Sc4TiVPd6 (C2/m); optB86b-vdW (remark: doubtful: it includes the strain energy of another functional's geometry); mixing enthalpy with respect to Cmmm Sc2TiPd3 and Cmmm Sc2VPd3 -7.960 meV atom⁻¹